DFT results

Task: estimate the PET-OMAD-S (machine-learned potential) result for BaMgCu [P4/nmm, no. 129] (-1% isotropic strain within the (001) plane).
Answer: volume 29 Å³/atom

Task: estimate the SCAN result for NbNi [Pmma, no. 51] (remark: doubtful: it includes the strain energy of another functional's geometry).
Answer: E_form -0.2 eV/atom
Measurements on NbNi (phase not stated) find a formation enthalpy of -45.2 kJ/mol, or -0.234 eV/atom.